First-principles data

clean Ge(100)-p(2×2) surface with asymmetric dimers, N atom (bonded to 3 C, and to Ge of the surface) of intact adsorbed NMe3, coverage 0.78 per nm² by PBEsol ΔSCF on r²SCAN+rVV10 geometries → N 1s binding energy (referenced to the vacuum level of the adsorbate-free surface, calibrated to one measured line) 405.68 eV
clean Cu(111), N atom (bonded to 2 C and Hf; N-C 1.45 to 1.46 Å, N-Hf 2.06 Å) of intact adsorbed Hf(NEtMe)4, coverage 0.67 per nm² by RPBE ΔSCF on r²SCAN+rVV10 geometries (remark: its lab check passed, but had no case like this; the hole is probably overscreened in this small cell; a charge-transfer final state, so the main line may lie higher) → EB(N 1s) (EF = 0, calibrated to one experimental line) 397.96 eV
β-Si3N4 (10-10) surface without adsorbates, surface N atom (bonded to 3 Si; 2.0 Å below the adsorbate-free surface's top heavy atom; N-Si 1.72 to 1.75 Å) beside reacted InMe3 (split into CH3In (on N) and 2 × CH3 (on Si)), coverage 0.76 per nm² by HSE06 ΔSCF on r²SCAN+rVV10 geometries (remark: its lab check passed, but had no case like this; other products may be lower) → N 1s binding energy (referenced to the vacuum level of the adsorbate-free surface, calibrated to one measured line) 402.83 eV, N 1s binding energy shift relative to the substrate peak -0.76 eV
amorphous HfO2 between TaN(001) electrodes with 4.8 more O per nm², N atom (bonded to 5 Ta at 2.08 to 2.22 Å; 2.1 Å from the defect's centre; 1.5 Å into the electrode from the electrode's outer plane) at interstitial H (3.2 Å into the electrode from the electrode's outer plane) in a stack by LAK ΔSCF on r²SCAN geometries (remark: atoms' shifts narrowly missed their lab check; one small model of the interface; the stack has a lower, rebuilt form) → N 1s core-electron binding energy (CEBE) from the Fermi level, with one-line calibration to experiment 397.07 eV, N 1s XPS chemical shift from the mean line of the electrode interior in the defect-free stack -0.90 eV
structurally distorted (100)-oriented cubic TaN with a bare surface, surface N atom (bonded to 5 Ta, and to Mo of the adsorbate; 0.6 Å below the adsorbate-free surface's top heavy atom) beside reacted MoOCl4 (split into Cl4Mo (on N and Ta) and O (on Ta)), coverage 0.65 per nm² by PBEsol ΔSCF on r²SCAN+rVV10 geometries (remark: its lab check passed, but had no case like this; the thin slab distorts; the surface is metastable, as it has a lower form; the slab is probably too thin, so it may be 0.4 eV off; other products may be lower) → EB(N 1s) (EF = 0, calibrated to one experimental line) 398.33 eV, N 1s binding energy shift relative to the substrate peak -0.31 eV
bare AlN(10-10), surface N atom (bonded to 3 Al, and to Si of the adsorbate; 0.2 Å above the adsorbate-free surface's top heavy atom) beside reacted SiH2I2 (split into H2ISi (on Al and N) and I (on Al)), coverage 1.08 per nm² by PBEsol ΔSCF on r²SCAN+rVV10 geometries (remark: its lab check passed, but had no case like this; other products may be lower) → N 1s binding energy (referenced to the vacuum level of the adsorbate-free surface, calibrated to one measured line) 402.51 eV, N 1s binding energy shift relative to the substrate peak 1.16 eV
clean Ir(111), N atom (bonded to 2 H and C, and to Ir of the surface) of intact adsorbed tBuNH2, coverage 0.98 per nm² by RPBE ΔSCF on r²SCAN+rVV10 geometries (remark: its lab check passed, but had no case like this) → EB(N 1s) (EF = 0, calibrated to one experimental line) 399.57 eV
OH-terminated α-cristobalite SiO2(101) bearing 4.9 single Si–OH groups per square nanometer, N atom (in C6H18N3Zr; bonded to 2 H and Zr; accepting an H bond from O) of the adsorbed product of the step O-Zr(NEtMe)3* + NH3 → O-Zr(NH2)(NEtMe)2* + HNEtMe (earlier: Zr(NEtMe)4 binds at O-H and loses NEtMe as HNEtMe), coverage 0.61 per nm² by PBEsol ΔSCF on r²SCAN+rVV10 geometries (remark: its lab check passed, but had no case like this; the product may have lower forms) → N 1s binding energy (referenced to the vacuum level of the adsorbate-free surface, calibrated to one measured line) 403.38 eV
clean (-111)-oriented monoclinic HfO2 surface, N atom (in C2H6N; bonded to 2 C, and to Hf of the surface) of the adsorbed product of the step Sn(NMe2)4 → Sn(NMe2)3* + NMe2*, coverage 0.76 per nm² by HSE06 ΔSCF on r²SCAN+rVV10 geometries (remark: its lab check passed, but had no case like this; the product may have lower forms) → N 1s binding energy (referenced to the vacuum level of the adsorbate-free surface, calibrated to one measured line) 402.14 eV
hydroxylated α-Al2O3(0001), with 15.3 bridging OH per nm², N atom (in a molecule with no bond to the surface; bonded to C and Mo; one of 2 alike) of intact adsorbed Mo(NtBu)2(NMe2)2, coverage 0.73 per nm² by r²SCAN ΔSCF on r²SCAN+rVV10 geometries (remark: its lab check passed, but had no case like this) → N 1s binding energy (referenced to the vacuum level of the adsorbate-free surface, calibrated to one measured line) 401.46 eV
bare Si0.5Ge0.5(100) slab with surface dimers buckled in a p(2 × 2) pattern, N atom (in N2, which has no bond to the surface; bonded to N; one of 2 alike) of reacted N2O (split into N2 (with no bond to the surface) and O (on Si)), coverage 0.82 per nm² by r²SCAN ΔSCF on r²SCAN+rVV10 geometries (remark: one random arrangement of the alloy; other products may be lower; less sure, as electrons probably drifted into a level that the hole pulls down; a charge-transfer final state, so the main line may lie higher) → N 1s binding energy (referenced to the vacuum level of the adsorbate-free surface, calibrated to one measured line) 405.92 eV
clean (-111)-oriented monoclinic ZrO2 surface, N atom (bonded to 2 C and Zr; one of 2 alike) of intact adsorbed Zr(NEtMe)4, coverage 0.75 per nm² by PBEsol ΔSCF on r²SCAN+rVV10 geometries (remark: its lab check passed, but had no case like this) → N 1s binding energy (referenced to the vacuum level of the adsorbate-free surface, calibrated to one measured line) 402.38 eV
clean Mo(110), N atom (bonded to 2 C and Hf; one of 2 alike) of intact adsorbed HfCp(NMe2)3, coverage 0.89 per nm² by RPBE ΔSCF on r²SCAN+rVV10 geometries (remark: its lab check passed, but had no case like this; partly dissociated, with a bond stretched by over 18%) → EB(N 1s) (EF = 0, calibrated to one experimental line) 397.92 eV
bare W(110), N atom (bonded to 2 C and Hf) of intact adsorbed Hf(NEtMe)4, coverage 0.67 per nm² by PBEsol ΔSCF on r²SCAN+rVV10 geometries (remark: its lab check passed, but had no case like this; the hole is probably overscreened in this small cell; a charge-transfer final state, so the main line may lie higher) → EB(N 1s) (EF = 0, calibrated to one experimental line) 398.26 eV
pristine MgO(100), N atom (bonded to 2 C and Si, and to Mg of the surface) of intact adsorbed SiH3(NMe2), coverage 0.71 per nm² by HSE06 ΔSCF on r²SCAN+rVV10 geometries (remark: its lab check passed, but had no case like this) → N 1s binding energy (referenced to the vacuum level of the adsorbate-free surface, calibrated to one measured line) 403.04 eV
bare GaN(10-10), surface N atom (bonded to 3 Ga, and to F of the adsorbate; 0.1 Å below the adsorbate-free surface's top heavy atom) beside reacted SF6 (split into F3S (on N), F (on N) and 2 × F (on Ga)), coverage 1.01 per nm² by HSE06 ΔSCF on r²SCAN+rVV10 geometries (remark: its lab check passed, but had no case like this; other products may be lower; less sure, as electrons probably drifted into a level that the hole pulls down) → N 1s binding energy (referenced to the vacuum level of the adsorbate-free surface, calibrated to one measured line) 404.57 eV, N 1s binding energy shift relative to the substrate peak 2.78 eV
clean Al(111), N atom (in H3N2; bonded to H and N, and to 2 Al of the surface) of the adsorbed product of the step N2H4 → NHNH2* + H* (N2H4 dissociates at a bond to H), coverage 0.91 per nm² by r²SCAN ΔSCF on r²SCAN+rVV10 geometries (remark: its lab check passed, but had no case like this; the product may have lower forms) → EB(N 1s) (EF = 0, calibrated to one experimental line) 399.95 eV
pristine TiN(100), surface N atom (bonded to 5 Ti, and to Zr of the adsorbate; 0.1 Å above the adsorbate-free surface's top heavy atom) beside the adsorbed product of the step Zr(NEtMe)4 → Zr(NEtMe)3* + NEtMe*, coverage 0.86 per nm² by r²SCAN ΔSCF on r²SCAN+rVV10 geometries (remark: its lab check passed, but had no case like this; the product may have lower forms) → EB(N 1s) (EF = 0, calibrated to one experimental line) 397.47 eV, N 1s binding energy shift relative to the substrate peak 0.25 eV, N 1s initial-state shift vs. the substrate line 0.24 eV, screening component of the substrate-referenced nitrogen 1s binding-energy shift 0.01 eV
Ru(0001), with a quarter layer of O in hcp hollows (2×2), N atom (in C8H20N2Si; bonded to H, C and Si) of reacted SiH2(NHtBu)2 (split into C8H20N2Si (on O and Ru) and 2 × H (on Ru)), coverage 0.57 per nm² by PBEsol ΔSCF on r²SCAN+rVV10 geometries (remark: its lab check passed, but had no case like this; other products may be lower) → EB(N 1s) (EF = 0, calibrated to one experimental line) 397.73 eV
monoclinic HfO2(010) sandwiched between TiN(001) electrodes, N atom (bonded to 5 Ti at 2.09 to 2.21 Å and 1 Hf at 2.16 Å; 3.0 Å from the defect's centre; in the electrode's outer plane) at F on N's site (in the electrode's outer plane) in a stack by r²SCAN ΔSCF (remark: atoms' shifts narrowly missed their lab check; one small model of the interface; the stack has a lower, rebuilt form) → N 1s core-electron binding energy (CEBE) from the Fermi level, with one-line calibration to experiment 397.38 eV, N 1s XPS chemical shift from the mean line of the electrode interior in the defect-free stack 0.35 eV
Ge(001)–Al2O3 interface, added N atom (bonded to 3 Ge at 1.89 to 2.01 Å; 1.1 Å into the Ge from the interface) at a Ge dangling bond (backed by three Ge) with N in place of the Ge (charge 0; 1.1 Å into the Ge from the interface) in a stack by HSE06 ΔSCF (remark: atoms' shifts narrowly missed their lab check; one small model of the interface) → N 1s peak position in binding energy (zero at the Ge VBM, one-point experimental calibration) 396.79 eV
orthorhombic Hf0.5Zr0.5O2 sandwiched between two TiN(111) electrodes with 5.6 extra O/nm², N atom (bonded to 6 Ti at 2.05 to 2.14 Å; 3.0 Å from the defect's centre; 1.1 Å into the electrode from the electrode's outer plane that the polarization points towards) at C on N's site (1.1 Å into the electrode from the electrode's outer plane that the polarization points towards) in a stack by LAK ΔSCF on r²SCAN geometries (remark: atoms' shifts narrowly missed their lab check; one small model of the interface; the oxide has a head-to-head domain wall) → N 1s core-electron binding energy (CEBE) from the Fermi level, with one-line calibration to experiment 397.46 eV, N 1s XPS chemical shift from the mean line of the electrode interior in the defect-free stack 0.56 eV
(2×1)-reconstructed Si(100) surface with each dimer atom capped by one Cl, N atom (in C6H18AlN3; bonded to 2 C and Al; one of 2 alike) of reacted Al(NMe2)3 (turned into C6H18AlClN3 (with Cl from the slab, on Si)), coverage 0.85 per nm² by r²SCAN ΔSCF on r²SCAN+rVV10 geometries (remark: its lab check passed, but had no case like this; other products may be lower) → N 1s binding energy (referenced to the vacuum level of the adsorbate-free surface, calibrated to one measured line) 402.24 eV
pristine (001) facet of C54-type TiSi2, N atom (bonded to C and Ta) of intact adsorbed Ta(NtBu)(NEt2)3, coverage 0.64 per nm² by r²SCAN ΔSCF on r²SCAN+rVV10 geometries (remark: its lab check passed, but had no case like this; the thin slab distorts; the surface is metastable, as it has a lower form; partly dissociated, with a bond stretched by over 18%; at best metastable, as a reacted form is lower; a bond of the surface opens) → EB(N 1s) (EF = 0, calibrated to one experimental line) 396.86 eV